Relaxed structures from a DFT study of these cases:
- W on Ga's site with added H near the interface of amorphous Al2O3 on β-Ga2O3(-201)
- W on Ga's site near the interface of amorphous Al2O3 on β-Ga2O3(-201)

They can include metastable forms and reference structures, such as a clean host or a free molecule. Learned potentials proposed many of the starting structures, and made any amorphous part.

A periodic cell (Al48Ga59HO162W, charge +2, net moment 2 μB), relaxed in r2SCAN:
271
Lattice="10.5862 0 0 0.3246 10.5813 0 0 0 25.3893" pbc="T T T"
Al 0.464 9.948 0.008
Ga 5.978 8.679 0.112
Ga 3.684 6.668 0.185
Ga 9.888 2.275 0.316
Ga 7.842 0.142 0.4
Ga 1.68 4.268 0.381
O 3.367 4.869 0.825
O 5.445 6.945 0.802
O 0.986 2.712 1.088
O 0.385 5.529 1.072
O 7.587 9.099 1.07
O 4.771 9.937 1.109
O 9.603 0.484 1.181
O 3.888 1.912 1.214
O 6.21 4.012 1.152
O 8.379 6.141 1.16
O 6.664 1.41 1.288
O 2.615 7.689 1.274
O 10.485 8.502 1.309
O 1.858 10.439 1.305
O 8.827 3.386 1.413
Ga 4.348 3.761 2.03
Ga 6.46 5.884 2.013
Ga 3.221 9.265 2.129
Ga 2.086 1.608 2.167
Ga 1.035 7.191 2.209
Ga 8.691 8.025 2.169
Ga 5.101 0.765 2.359
Ga 7.296 2.884 2.451
Ga 9.384 4.948 2.453
Ga 10.845 10.12 2.612
O 4.946 5.283 3.149
O 2.798 3.184 3.186
O 7.128 7.361 3.173
O 3.334 0.392 3.257
O 5.51 2.51 3.303
O 7.665 4.633 3.347
O 9.893 6.713 3.251
O 2.075 6.054 3.416
O 4.289 8.2 3.43
O 1.491 8.841 3.396
O 0.665 1.073 3.509
O 9.265 9.444 3.462
O 8.33 1.769 3.624
O 10.509 3.932 3.578
O 6.406 10.306 3.613
Ga 3.794 6.501 3.937
Ga 1.654 4.37 3.966
Ga 5.995 8.539 4.01
Ga 7.802 0.095 4.148
Ga 10.023 2.257 4.149
Ga 3.044 0.506 5.037
Ga 5.398 2.749 5.088
Ga 9.744 6.887 5.105
Ga 7.562 4.784 5.181
Ga 1.36 8.946 5.225
O 7.057 3.099 5.75
O 9.261 5.212 5.721
O 0.837 7.278 5.73
O 3.046 9.445 5.74
O 4.734 1.1 5.836
O 1.525 4.521 5.873
O 3.677 6.621 5.865
O 5.879 8.728 5.913
O 7.669 0.244 6.003
O 1.993 1.669 5.992
O 9.86 2.401 6.011
O 4.264 3.873 5.995
O 6.424 5.973 5.95
O 8.608 8.049 5.954
O 10.771 10.149 5.983
H 4.386 1.444 6.722
Ga 4.108 8.358 6.913
Ga 0.43 1.077 7.034
Ga 8.09 2.009 6.997
W 2.632 3.31 6.978
Ga 10.188 4.156 7.011
Ga 4.902 5.459 6.998
Ga 1.891 6.306 6.96
Ga 7.088 7.465 6.983
Ga 9.249 9.547 7.008
Ga 6.351 10.369 7.028
O 4.737 9.887 7.948
O 9.3 0.757 8.015
O 6.532 1.416 7.973
O 0.899 2.868 8
O 8.696 3.545 8.029
O 3.137 5.083 7.988
O 0.363 5.63 7.983
O 5.303 7.143 7.988
O 2.545 7.805 7.953
O 7.504 9.186 8.034
O 3.825 2.062 8.095
O 1.557 0.046 8.223
O 5.893 4.295 8.219
O 8.115 6.385 8.213
O 10.298 8.482 8.216
Ga 3.251 0.411 8.828
Ga 7.568 4.753 8.845
Ga 9.798 6.819 8.825
Ga 1.385 8.949 8.807
Ga 5.468 2.619 8.851
Ga 9.185 0.92 9.889
Ga 0.783 3.053 9.907
Ga 2.985 5.175 9.898
Ga 5.173 7.275 9.872
Ga 7.363 9.357 9.919
O 2.532 3.443 10.309
O 0.314 1.351 10.385
O 4.688 5.592 10.42
O 6.876 7.669 10.422
O 9.063 9.803 10.413
O 5.854 0.005 10.596
O 3.127 0.651 10.636
O 8.013 2.13 10.612
O 10.201 4.261 10.611
O 1.814 6.363 10.641
O 3.996 8.476 10.594
O 1.259 9.101 10.648
O 5.285 2.769 10.667
O 7.463 4.895 10.692
O 9.669 6.994 10.67
Ga 1.345 0.288 11.653
Ga 6.48 1.533 11.681
Ga 3.531 2.423 11.679
Ga 8.658 3.666 11.678
Ga 5.699 4.547 11.738
Ga 0.251 5.785 11.708
Ga 7.888 6.635 11.741
Ga 2.454 7.889 11.678
Ga 10.088 8.742 11.691
Ga 4.646 9.996 11.662
O 1.97 1.839 12.608
O 4.11 3.978 12.642
O 10.704 10.298 12.633
O 4.729 1.176 12.718
O 6.922 3.296 12.74
O 6.319 6.078 12.714
O 8.527 8.184 12.665
O 2.88 9.624 12.671
O 7.531 0.438 12.82
O 9.721 2.575 12.806
O 1.315 4.673 12.81
O 9.118 5.416 12.773
O 0.69 7.539 12.788
O 5.697 8.906 12.817
O 3.471 6.849 12.924
Ga 9.218 0.908 13.37
Ga 0.814 3.017 13.408
Ga 7.371 9.354 13.44
Ga 2.96 5.167 13.47
Ga 5.156 7.282 13.487
Al 4.668 1.21 14.537
Al 2.792 9.739 14.453
Al 6.885 3.384 14.553
Al 9.134 5.5 14.611
Al 0.564 7.646 14.619
O 4.456 10.146 14.93
O 6.299 1.757 14.987
O 1.296 0.266 15.131
O 8.549 3.873 15.06
O 0.192 5.97 15.1
O 9.082 0.99 15.191
O 0.737 2.935 15.223
O 5.66 4.538 15.2
O 2.169 8.239 15.16
O 3.521 2.317 15.344
O 2.878 5.057 15.266
O 8.004 6.686 15.306
O 5.324 7.379 15.32
O 7.261 9.497 15.264
O 9.981 8.763 15.394
Al 6.429 6.078 15.929
Al 1.852 1.727 16.015
Al 7.298 0.685 16.128
Al 4.061 3.9 16.101
Al 9.634 2.741 16.222
Al 5.556 9.059 16.178
Al 10.492 10.361 16.183
Al 8.456 8.3 16.434
Al 1.353 5.156 16.451
Al 2.341 8.313 16.977
O 5.637 0.142 17.053
O 0.108 1.385 17.12
O 7.963 2.271 17.053
O 10.466 4.183 17.182
O 8.719 10.209 17.24
O 1.494 6.786 17.334
O 6.742 8.081 17.337
O 3.948 9.058 17.26
O 2.642 4.169 17.425
O 6.933 5.243 17.388
O 1.039 9.468 17.444
O 2.605 1.046 17.545
O 5.09 3.514 17.657
O 9.305 7.19 17.696
Al 4.091 0.151 17.921
Al 6.97 3.404 18.093
Al 1.078 0.435 18.284
Al 8.211 5.935 18.362
Al 3.808 4.113 18.719
Al 0.319 7.414 18.682
Al 7.785 0.529 18.828
Al 10.209 4.096 18.916
O 8.457 4.247 18.99
Al 6.621 8.261 19.113
O 6.62 1.906 19.163
O 10.696 5.741 19.546
O 2.101 7.903 19.609
O 4.365 0.439 19.669
O 4.173 5.559 19.656
O 7.477 6.796 19.717
O 4.92 8.332 19.717
O 7.535 9.624 19.711
O 0.459 2.861 19.848
O 9.135 0.678 19.898
O 10.297 8.577 19.917
O 1.162 0.165 19.951
O 3.49 2.933 19.996
Al 3.602 7.169 20.11
Al 5.211 2.058 20.272
Al 1.938 3.058 20.802
Al 1.23 9.097 20.836
Al 4.406 9.705 20.791
Al 10.527 1.267 20.892
Al 9.055 9.592 20.856
O 5.818 3.717 20.96
Al 5.033 5.296 21.326
Al 0.33 5.817 21.29
Al 7.987 6.485 21.386
O 1.665 4.651 21.653
O 9.248 5.236 21.839
O 4.079 6.853 21.802
O 2.906 9.417 21.762
O 1.57 1.815 21.94
O 8.644 8.024 21.915
O 10.599 10.232 21.924
O 5.401 1.474 21.976
O 0.91 7.316 21.994
O 6.409 6.236 22.074
O 5.524 9.313 22.099
O 9.497 2.205 22.238
O 8.141 10.527 22.332
Al 6.155 0.063 22.74
Al 5.617 3.14 22.741
O 4.3 4.41 22.764
Al 5.481 7.631 22.816
Al 8.902 3.738 22.882
Al 2.655 4.758 23.141
Al 9.263 0.641 23.196
O 7.204 3.714 23.479
Al 3.102 9.398 23.543
Al 1.739 1.713 23.655
Al 0.973 7.366 23.722
Al 8.621 8.302 23.653
O 6.918 7.962 23.997
O 3.052 0.523 24.093
O 2.071 3.399 24.131
O 2.172 6.107 24.223
O 9.859 7.051 24.238
O 4.261 8.137 24.196
O 1.526 8.944 24.264
O 0.24 1.032 24.36
O 5.281 2.431 24.4
O 9.758 4.139 24.417
O 9.405 9.733 24.416
O 6.198 10.501 24.506
O 8.255 1.683 24.687
Al 4.488 0.988 25.101
Al 6.833 2.9 25.111
Al 9.571 5.667 25.281

A periodic cell (Al48Ga59HO162W, charge +2), relaxed in r2SCAN:
271
Lattice="10.5862 0 0 0.3246 10.5813 0 0 0 25.3893" pbc="T T T"
Al 0.467 9.941 0.009
Ga 5.984 8.673 0.111
Ga 3.69 6.659 0.19
Ga 9.896 2.268 0.322
Ga 7.846 0.137 0.399
Ga 1.691 4.257 0.386
O 3.376 4.86 0.835
O 5.451 6.941 0.802
O 0.997 2.703 1.097
O 6.223 4.013 1.147
O 0.395 5.521 1.08
O 7.604 9.083 1.052
O 4.776 9.93 1.103
O 9.606 0.477 1.182
O 3.897 1.901 1.218
O 8.389 6.134 1.163
O 6.671 1.415 1.274
O 2.623 7.679 1.286
O 10.491 8.495 1.31
O 1.859 10.429 1.308
O 8.847 3.379 1.429
Ga 4.366 3.751 2.039
Ga 6.469 5.88 2.009
Ga 3.23 9.261 2.13
Ga 2.094 1.592 2.178
Ga 1.039 7.189 2.215
Ga 8.698 8.024 2.172
Ga 5.107 0.763 2.365
Ga 7.301 2.884 2.45
Ga 9.392 4.947 2.459
Ga 10.852 10.117 2.614
O 4.952 5.287 3.146
O 2.817 3.164 3.189
O 7.138 7.347 3.172
O 3.329 0.369 3.255
O 5.526 2.52 3.298
O 9.902 6.709 3.259
O 7.675 4.632 3.352
O 2.078 6.047 3.432
O 4.288 8.195 3.445
O 1.491 8.832 3.404
O 0.659 1.075 3.508
O 9.28 9.437 3.468
O 6.458 10.255 3.529
O 8.328 1.77 3.631
O 10.516 3.936 3.598
Ga 1.67 4.352 3.937
Ga 3.8 6.493 3.94
Ga 6.003 8.526 4.005
Ga 7.811 0.088 4.146
Ga 10.02 2.255 4.148
Ga 3.182 0.446 5.069
Ga 5.45 2.647 5.115
Ga 9.753 6.882 5.114
Ga 7.57 4.794 5.183
Ga 1.35 8.941 5.229
O 4.883 0.96 5.652
O 9.279 5.203 5.731
O 0.857 7.253 5.735
O 7.084 3.112 5.764
O 3.031 9.425 5.767
O 1.63 4.386 5.865
O 3.666 6.602 5.885
O 8.61 8.052 5.946
O 5.857 8.721 5.907
O 7.677 0.265 6
O 1.972 1.632 5.988
O 9.875 2.398 6.021
O 4.323 3.914 5.968
O 6.44 5.993 5.953
O 10.76 10.139 5.994
H 3.781 2.109 6.336
W 2.754 3.174 6.93
Ga 4.104 8.365 6.935
Ga 6.263 10.464 6.945
Ga 0.397 1.062 7.046
Ga 8.082 2.019 7.009
Ga 10.214 4.13 7.007
Ga 4.928 5.478 6.995
Ga 1.925 6.278 6.956
Ga 7.083 7.504 6.98
Ga 9.213 9.557 7.007
O 4.703 9.937 7.945
O 9.284 0.77 8.026
O 6.488 1.457 7.965
O 0.979 2.867 7.982
O 8.723 3.546 8.045
O 3.137 4.963 7.975
O 0.389 5.615 7.958
O 5.29 7.152 7.996
O 2.552 7.77 7.98
O 7.457 9.232 7.999
O 1.55 0.045 8.218
O 5.908 4.317 8.218
O 8.124 6.402 8.203
O 10.293 8.485 8.204
O 3.661 2.258 8.362
Ga 3.231 0.434 8.849
Ga 7.59 4.769 8.84
Ga 9.814 6.814 8.806
Ga 1.383 8.939 8.802
Ga 5.475 2.656 8.876
Ga 9.176 0.923 9.905
Ga 0.78 3.056 9.902
Ga 2.974 5.166 9.902
Ga 5.164 7.277 9.885
Ga 7.338 9.378 9.882
O 0.311 1.355 10.378
O 2.484 3.481 10.411
O 4.677 5.589 10.413
O 6.87 7.684 10.407
O 9.043 9.804 10.399
O 5.84 0.019 10.596
O 8.001 2.137 10.613
O 10.191 4.266 10.595
O 1.807 6.371 10.627
O 3.989 8.482 10.596
O 1.251 9.106 10.641
O 3.112 0.657 10.656
O 5.28 2.787 10.688
O 7.458 4.904 10.686
O 9.671 6.994 10.654
Ga 1.337 0.293 11.661
Ga 6.472 1.538 11.69
Ga 3.518 2.431 11.711
Ga 8.651 3.675 11.678
Ga 5.691 4.551 11.746
Ga 0.246 5.787 11.701
Ga 7.883 6.644 11.725
Ga 2.443 7.894 11.677
Ga 10.078 8.745 11.676
Ga 4.64 10 11.668
O 1.961 1.833 12.635
O 10.689 10.302 12.62
O 4.723 1.181 12.726
O 6.921 3.305 12.745
O 4.111 3.985 12.666
O 6.31 6.091 12.7
O 8.523 8.184 12.657
O 2.87 9.624 12.675
O 7.526 0.44 12.82
O 9.717 2.579 12.799
O 1.3 4.686 12.823
O 9.112 5.421 12.765
O 0.684 7.545 12.781
O 5.693 8.909 12.817
O 3.465 6.853 12.919
Ga 9.212 0.914 13.371
Ga 0.805 3.025 13.412
Ga 7.369 9.354 13.438
Ga 2.949 5.176 13.477
Ga 5.149 7.287 13.488
Al 4.664 1.211 14.547
Al 2.786 9.742 14.456
Al 6.883 3.389 14.559
Al 9.13 5.506 14.606
Al 0.558 7.651 14.615
O 4.451 10.147 14.93
O 6.297 1.76 14.988
O 1.288 0.268 15.133
O 8.55 3.879 15.057
O 0.186 5.976 15.1
O 9.079 0.992 15.191
O 0.731 2.939 15.226
O 5.659 4.544 15.204
O 2.163 8.24 15.161
O 3.517 2.32 15.349
O 2.873 5.063 15.272
O 8 6.69 15.303
O 5.32 7.381 15.32
O 7.258 9.498 15.263
O 9.977 8.767 15.392
Al 6.427 6.083 15.934
Al 1.847 1.73 16.018
Al 7.295 0.689 16.13
Al 4.058 3.904 16.103
Al 9.631 2.747 16.224
Al 5.553 9.061 16.178
Al 10.491 10.364 16.182
Al 8.453 8.302 16.434
Al 1.349 5.159 16.455
O 5.63 0.144 17.049
O 7.96 2.279 17.046
Al 2.337 8.314 16.978
O 0.104 1.388 17.122
O 10.463 4.187 17.186
O 8.714 10.213 17.241
O 1.491 6.787 17.337
O 6.739 8.081 17.336
O 3.945 9.058 17.259
O 2.64 4.169 17.428
O 6.935 5.245 17.39
O 1.034 9.47 17.444
O 2.601 1.046 17.546
O 5.09 3.515 17.658
O 9.303 7.192 17.696
Al 4.086 0.151 17.921
Al 6.969 3.404 18.095
Al 1.074 0.436 18.286
Al 8.214 5.933 18.364
Al 3.807 4.11 18.721
Al 0.318 7.412 18.686
Al 7.785 0.523 18.834
Al 10.209 4.094 18.921
O 8.457 4.244 18.993
Al 6.621 8.257 19.115
O 6.621 1.902 19.16
O 10.694 5.739 19.55
O 2.101 7.9 19.61
O 4.366 0.436 19.669
O 4.173 5.556 19.657
O 7.48 6.795 19.719
O 4.92 8.329 19.716
O 7.537 9.619 19.714
O 0.461 2.858 19.849
O 9.139 0.675 19.898
O 10.298 8.575 19.92
O 1.165 0.163 19.953
O 3.49 2.929 19.995
Al 3.602 7.167 20.112
Al 5.212 2.055 20.272
Al 1.939 3.054 20.804
Al 1.232 9.095 20.838
Al 4.408 9.702 20.792
Al 10.53 1.264 20.895
Al 9.057 9.588 20.862
O 5.819 3.712 20.958
Al 5.034 5.292 21.326
Al 0.331 5.813 21.294
Al 7.99 6.481 21.388
O 1.667 4.647 21.655
O 9.25 5.231 21.843
O 4.081 6.848 21.803
O 2.909 9.412 21.763
O 1.574 1.81 21.942
O 8.648 8.018 21.919
O 10.603 10.229 21.926
O 5.404 1.468 21.974
O 0.914 7.311 21.997
O 6.41 6.23 22.073
O 5.527 9.308 22.098
O 9.502 2.201 22.239
O 8.146 10.527 22.33
Al 6.159 0.058 22.738
Al 5.618 3.134 22.741
O 4.302 4.404 22.763
Al 5.483 7.625 22.817
Al 8.905 3.732 22.887
Al 2.657 4.752 23.143
Al 9.267 0.637 23.199
O 7.205 3.703 23.479
Al 3.107 9.391 23.545
Al 1.746 1.706 23.657
Al 0.978 7.36 23.726
Al 8.626 8.293 23.659
O 6.92 7.954 23.995
O 3.058 0.515 24.094
O 2.075 3.393 24.134
O 2.178 6.1 24.228
O 9.866 7.042 24.242
O 4.264 8.13 24.197
O 1.532 8.937 24.268
O 0.247 1.027 24.363
O 5.28 2.423 24.399
O 9.763 4.131 24.422
O 9.412 9.727 24.413
O 6.207 10.495 24.504
O 8.266 1.678 24.686
Al 4.494 0.976 25.105
Al 6.832 2.885 25.111
Al 9.581 5.659 25.286

A periodic cell (Al48Ga59HO162W, charge -1, net moment 1 μB), relaxed in r2SCAN:
271
Lattice="10.5862 0 0 0.3246 10.5813 0 0 0 25.3893" pbc="T T T"
Al 0.461 9.93 0.017
Ga 5.971 8.68 0.111
Ga 3.684 6.649 0.212
Ga 9.877 2.247 0.339
Ga 7.825 0.143 0.406
Ga 1.693 4.228 0.435
O 3.385 4.846 0.794
O 5.456 6.939 0.753
O 7.621 9.06 0.994
O 0.986 2.661 1.061
O 6.213 4.02 1.136
O 0.408 5.511 1.054
O 8.393 6.126 1.143
O 4.766 9.95 1.071
O 9.587 0.464 1.158
O 6.656 1.439 1.237
O 3.882 1.904 1.215
O 2.609 7.693 1.256
O 10.491 8.489 1.289
O 1.846 10.421 1.287
O 8.81 3.382 1.387
Ga 6.462 5.884 1.997
Ga 4.351 3.759 2.07
Ga 3.22 9.268 2.148
Ga 2.078 1.591 2.208
Ga 1.047 7.186 2.235
Ga 8.694 8.024 2.174
Ga 5.069 0.791 2.412
Ga 7.27 2.896 2.475
Ga 9.379 4.942 2.47
Ga 10.842 10.106 2.614
O 2.765 3.2 3.134
O 4.944 5.324 3.082
O 7.13 7.353 3.131
O 9.902 6.71 3.243
O 3.31 0.37 3.26
O 5.496 2.532 3.306
O 7.668 4.631 3.347
O 2.091 6.036 3.408
O 4.296 8.182 3.396
O 1.492 8.829 3.389
O 9.264 9.442 3.44
O 6.496 10.219 3.419
O 0.62 1.075 3.455
O 10.528 3.921 3.55
O 8.328 1.765 3.589
Ga 1.67 4.362 4.032
Ga 3.805 6.486 3.971
Ga 5.997 8.528 4.002
Ga 7.793 0.098 4.145
Ga 10.016 2.259 4.151
Ga 3.202 0.5 5.124
Ga 9.748 6.878 5.119
Ga 5.316 2.686 5.179
Ga 7.551 4.765 5.199
Ga 1.373 8.954 5.232
O 4.988 0.86 5.512
O 7.031 3.088 5.747
O 4.264 4.129 5.706
O 9.265 5.199 5.717
O 0.844 7.279 5.731
O 3.057 9.429 5.738
O 1.956 1.627 5.896
O 1.504 4.501 5.897
O 6.447 6.007 5.933
O 3.663 6.686 5.874
O 8.615 8.06 5.942
O 5.875 8.716 5.888
O 7.697 0.26 5.988
O 9.851 2.393 5.998
O 10.771 10.146 5.977
H 3.986 2.183 6.542
W 2.795 3.218 6.947
Ga 4.902 5.464 6.933
Ga 1.904 6.266 6.949
Ga 4.092 8.369 6.933
Ga 6.254 10.479 6.923
Ga 0.463 1.092 6.996
Ga 8.08 2.032 6.997
Ga 10.274 4.135 6.979
Ga 7.075 7.51 6.963
Ga 9.227 9.578 6.991
O 4.706 9.922 7.943
O 9.302 0.775 8.011
O 6.499 1.451 7.969
O 0.939 2.871 7.99
O 8.725 3.563 8.018
O 3.151 5.054 7.981
O 0.366 5.64 8
O 5.294 7.15 7.985
O 2.531 7.783 7.981
O 7.458 9.239 7.991
O 1.534 0.052 8.24
O 5.877 4.31 8.2
O 8.087 6.419 8.224
O 10.262 8.51 8.232
O 3.643 2.207 8.558
Ga 3.231 0.446 8.84
Ga 5.409 2.637 8.842
Ga 7.565 4.756 8.806
Ga 9.786 6.826 8.801
Ga 1.37 8.948 8.794
Ga 9.198 0.914 9.869
Ga 0.794 3.046 9.86
Ga 2.983 5.167 9.866
Ga 5.174 7.261 9.854
Ga 7.344 9.376 9.854
O 0.308 1.363 10.43
O 6.863 7.697 10.441
O 9.034 9.814 10.435
O 2.451 3.525 10.496
O 4.675 5.593 10.45
O 5.851 0.001 10.621
O 8.032 2.113 10.641
O 10.208 4.242 10.63
O 4.005 8.45 10.627
O 3.102 0.614 10.695
O 5.308 2.79 10.706
O 7.464 4.896 10.681
O 1.822 6.355 10.665
O 9.665 6.989 10.672
O 1.246 9.095 10.657
Ga 1.349 0.28 11.659
Ga 6.481 1.53 11.667
Ga 3.526 2.419 11.684
Ga 8.663 3.661 11.659
Ga 5.699 4.532 11.729
Ga 0.258 5.765 11.686
Ga 7.891 6.633 11.713
Ga 2.452 7.879 11.673
Ga 10.084 8.736 11.673
Ga 4.642 9.983 11.657
O 4.733 1.172 12.737
O 1.986 1.809 12.68
O 4.132 3.957 12.704
O 6.328 6.068 12.726
O 8.532 8.17 12.685
O 2.869 9.596 12.699
O 10.702 10.285 12.656
O 9.708 2.59 12.848
O 6.939 3.301 12.758
O 9.115 5.415 12.783
O 0.683 7.536 12.798
O 7.514 0.451 12.858
O 1.283 4.698 12.883
O 5.68 8.914 12.857
O 3.459 6.849 12.96
Ga 9.215 0.909 13.356
Ga 0.817 3.012 13.401
Ga 7.371 9.349 13.422
Ga 2.961 5.155 13.466
Ga 5.157 7.269 13.475
Al 4.665 1.213 14.532
Al 6.885 3.384 14.547
Al 2.789 9.73 14.458
Al 9.135 5.497 14.601
Al 0.56 7.642 14.605
O 6.293 1.765 15.019
O 4.446 10.156 14.962
O 8.541 3.878 15.096
O 10.767 5.978 15.131
O 1.291 0.247 15.163
O 9.082 0.989 15.197
O 0.735 2.925 15.235
O 5.664 4.532 15.223
O 2.161 8.233 15.177
O 2.877 5.056 15.279
O 8.009 6.679 15.326
O 5.327 7.374 15.326
O 7.263 9.492 15.266
O 3.523 2.311 15.37
O 9.985 8.757 15.405
Al 6.429 6.073 15.93
Al 1.853 1.722 16.018
Al 7.307 0.673 16.118
Al 4.06 3.901 16.102
Al 9.639 2.734 16.221
Al 5.561 9.054 16.171
Al 10.499 10.357 16.176
Al 1.353 5.154 16.449
Al 8.458 8.295 16.427
Al 2.338 8.306 16.979
O 5.644 0.127 17.072
O 0.104 1.377 17.134
O 7.973 2.252 17.083
O 10.471 4.178 17.194
O 8.723 10.2 17.238
O 6.747 8.078 17.342
O 3.945 9.047 17.268
O 2.64 4.165 17.437
O 6.925 5.247 17.404
O 1.503 6.777 17.354
O 1.034 9.455 17.461
O 2.602 1.036 17.553
O 5.09 3.509 17.671
O 9.308 7.19 17.706
Al 4.089 0.14 17.918
Al 6.97 3.402 18.099
Al 1.073 0.426 18.29
Al 8.208 5.941 18.366
Al 3.805 4.109 18.726
Al 0.323 7.419 18.689
Al 7.796 0.542 18.813
Al 10.213 4.102 18.925
O 8.46 4.252 18.994
Al 6.627 8.272 19.114
O 6.621 1.909 19.173
O 10.701 5.744 19.557
O 2.103 7.905 19.618
O 4.363 0.44 19.666
O 4.172 5.559 19.653
O 7.481 6.807 19.722
O 4.922 8.337 19.707
O 7.546 9.635 19.702
O 9.151 0.688 19.878
O 0.465 2.869 19.857
O 10.297 8.582 19.919
O 1.171 0.167 19.958
O 3.484 2.934 20.004
Al 3.607 7.173 20.108
Al 5.209 2.061 20.277
Al 1.937 3.064 20.823
Al 4.41 9.709 20.793
Al 10.529 1.27 20.901
Al 1.228 9.098 20.851
Al 9.055 9.605 20.864
O 5.813 3.716 20.96
Al 5.03 5.294 21.333
Al 0.326 5.818 21.305
Al 7.987 6.495 21.396
O 1.665 4.656 21.665
O 9.24 5.236 21.83
O 4.088 6.856 21.791
O 2.914 9.42 21.763
O 8.645 8.032 21.923
O 10.6 10.236 21.912
O 5.393 1.47 21.969
O 1.572 1.816 21.952
O 0.904 7.325 21.992
O 6.406 6.233 22.069
O 5.552 9.311 22.069
O 9.498 2.208 22.223
O 8.145 10.559 22.297
Al 6.164 0.065 22.735
Al 5.609 3.13 22.759
O 4.29 4.403 22.757
Al 5.482 7.64 22.82
Al 8.892 3.73 22.89
Al 9.259 0.644 23.21
Al 2.651 4.753 23.168
O 7.195 3.698 23.479
Al 3.103 9.405 23.555
Al 1.74 1.711 23.677
Al 0.98 7.365 23.729
Al 8.627 8.278 23.678
O 6.916 7.956 23.976
O 3.06 0.526 24.088
O 2.065 3.398 24.14
O 2.194 6.129 24.198
O 9.867 7.029 24.228
O 4.268 8.158 24.169
O 1.523 8.948 24.246
O 0.238 1.018 24.344
O 5.276 2.41 24.397
O 9.761 4.141 24.391
O 9.416 9.72 24.382
O 6.21 10.494 24.485
O 8.264 1.663 24.654
Al 4.497 0.96 25.139
Al 6.824 2.873 25.145
Al 9.59 5.644 25.289
